First-principles data

r2SCAN meta-GGA predicts that BaSeO3 (barium selenite) (P2_1/m) has a calculated smallest direct gap of 4.210 eV.
SevenNet-l3i5 (machine-learned potential) predicts that the (010) surface of ordered Ga0.6Al0.4As (Cm) (8.1 Å thick) has a surface energy of 0.6 J/m2.
GGA-PBE gives the (010) surface of sanmartinite (zinc tungsten oxide) (11.6 Å thick) an electron affinity of 4.2 eV.
MEAM (force field) gives the (111) surface of V-Pt compound VPt3 (Pm-3m) (13.6 Å thick) a surface energy of 2.0 J/m2.
MACE-MPA-0 (machine-learned potential) gives the (010) surface of Ru-Pt-Ni compound Ru2PtNi (Cm) (4.0 Å thick) a surface energy of 2.4 J/m2.
HSE06@PBE predicts that the (010) surface of Al6As5P (Cm) (6.0 Å thick) has an ionization potential of 5.9 eV.
GGA-PBE predicts that the (010) surface of Ta2O5 (Cmmm) (6.6 Å film) has a mean distance to the nearest neighbour of 1.939 Å, a distance between the film's outermost nuclei of 4.552 Å and a shortest distance between two atoms of 1.893 Å.
PBE+D3(BJ) predicts that neutral v_Sr (7-fold site) in strontium gallium phosphide (Sr3GaP3) (Cmce) (28-atom simulation cell) (remark: doubtful: the moment doesn't fit the electron count, so bands are partly filled on this k-mesh) has a net spin moment of the cell of 1 μB and a largest spin moment on one atom of 0.054 μB.